Computed values

## Ag3InAl2Se6 [I212121]
HSE results
theoretical band gap: 1.8 eV

## CoPt2Pd3 [R32]
HSE results
theoretical band gap: 0.0 eV